First-principles data

PET-OMAD-S (machine-learned potential) gives Ta<sub>2</sub>NbMoC<sub>2</sub> in P3m1, #156 an E<sub>form</sub> of -0.51 eV/atom.
r²SCAN gives KLaHf<sub>2</sub>Se<sub>6</sub> in P4/mmm, #123 an atomic volume of 27.8 Å^3/atom.
r²SCAN gives CsSnIBr2 in P4/mmm (-1% uniaxial strain along [110]) an average transverse strain of 0.317 %.
r²SCAN gives a 2D sheet of PtPI (isotropic in-plane strain of +2%) (remark: doubtful) an E<sub>vac</sub> − E<sub>CBM</sub> of 4.02 eV.